Computed values

Cu2In2Hf3Se8 (C2/m) was studied in r2SCAN, where its electron band mass equals 0.65 mₑ. Within r2SCAN+rVV10, C12H22Co5O14 (P-1) is found to have a shortest H–O distance of 0.96 Å, a shortest H–C distance of 1.09 Å, a shortest C–O distance of 1.25 Å and a shortest Co–O distance of 2.02 Å. Within r2SCAN, C1 In1 Zr6 (R-3, rhombohedral) is found to have a shear elastic modulus of 46.3 GPa, a modulus of elasticity of 121 GPa, a Poisson's ratio of 0.31, a crystal density of 6.64 g cm⁻³, a modulus of hydrostatic compression of 106 GPa and an A^U of 0.69. Within r2SCAN, Rb2Mg2TeO6 (C2/m) is found to have a Mg quadrupolar coupling magnitude of 5.85 MHz, a highest ν_NQR(Mg) of 1.72 MHz, a main component Vzz of the EFG tensor at Te of 3.42 ×10²¹ V/m² and an EFG asymmetry parameter η at the Te site of 0.25. Cu1 La2 Ru2 (C2/c, monoclinic) was studied in r2SCAN, where its reflectance at a wavelength of 450 nm equals 59 %, its reflectance at a wavelength of 550 nm equals 56 %, its reflectance at a wavelength of 633 nm equals 56 % and its reflectance at a wavelength of 650 nm equals 56 %. Ir1 Mo1 Ni2 (Pnma, orthorhombic) was studied in r2SCAN, where its free-carrier plasma energy without interband screening equals 3.11 eV, its smallest principal Drude plasma energy ħω_p equals 2.52 eV, its solar-weighted absorptance of an optically thick sample equals 34 %, its T_vis of a 10 nm film equals 8 %, its hyperbolic bandwidth equals 0.00 eV and its mean imaginary part of the interband dielectric function from 800 to 2500 nm equals 62. GaTi5Se8 (P1) was studied in r2SCAN, where its centre of gravity of the occupied Se 4p states with respect to the Fermi energy equals -3.78 eV. Within r2SCAN, B2 Ir5 Mg2 W1 (P4/mbm, tetragonal) is found to have a Drude plasma energy ħΩ_p of 3.56 eV, a Fermi velocity vF (rms) of 6.14 ×10⁵ m/s, an electrical resistivity times electron MFP of 24.6 ×10⁻¹⁶ Ω m², a smallest principal plasma frequency of 2.84 eV, a maximum plasma frequency of 4.68 eV and a product of bulk resistivity and mean free path (ρ0λ) along the optimal axis of 12.8 ×10⁻¹⁶ Ω m². Ca1 Ni1 O4 Y1 (I4mm, tetragonal) was studied in r2SCAN+U, where its V/N equals 11.5 Å³ per atom. Within r2SCAN, Cu1 La8 Zn2 (C2/m, monoclinic) is found to have a heat of formation of -0.14 eV per atom. Within r2SCAN, Au1 Y4 Zn3 (P4/mmm, tetragonal) is found to have a heat of formation of -0.52 eV per atom. La2NiSnO6 (P21/c) was studied in r2SCAN+U, where its elastic constant C11 equals 262 GPa, its elastic constant C12 equals 123 GPa, its elastic constant C13 equals 121 GPa, its elastic constant C22 equals 217 GPa, its elastic constant C23 equals 110 GPa and its elastic constant C33 equals 247 GPa. Within r2SCAN+rVV10 shifted to the HSE06 gap, F5 H2 Hg1 (P1, triclinic) is found to have a computed absorption onset energy minus bandgap of 0.06 eV, a direct-transition absorption onset at α = 10 × 10⁴ cm⁻¹ of 2.33 eV, a direct absorption coefficient at 589 nm of 0.00 per μm and an ideal solar conversion efficiency of a 0.5 micron thick PV cell without phonon-assisted absorption of 6.2 %. Within r2SCAN+U+rVV10, I8 K3 Na3 V1 (R-3m, rhombohedral) is found to have a magnetic moment per atom of 0.20 μB/atom. Within r2SCAN, Au1 Pd2 Y8 (C2/m, monoclinic) is found to have a magnetic moment per atom of 0.07 μB/atom. Within r2SCAN, Au2 Ca1 Ga2 (I4/mmm, tetragonal) is found to have a reflectance at a wavelength of 450 nm of 66 %, a reflectance at a wavelength of 550 nm of 67 %, a reflectance at a wavelength of 633 nm of 72 % and a reflectance at a wavelength of 650 nm of 71 %.